Computed values

When MgSnO2 (P4/nmm, no. 129) is calculated with r2SCAN, the density is 4.870 g/cm³, the mean distance to the nearest neighbour is 2.048 Å, the lattice constant a is 3.869 Å and the lattice constant c is 7.971 Å. We ran PBEsol on Co3NiAl4 (R3, no. 146) and found that its density is 5.998 g/cm³, its mean distance to the nearest neighbour is 2.375 Å, its lattice constant a is 6.461 Å, its lattice constant c is 7.888 Å and its mean distance from the Co site to its 13 nearest neighbours is 2.613 Å.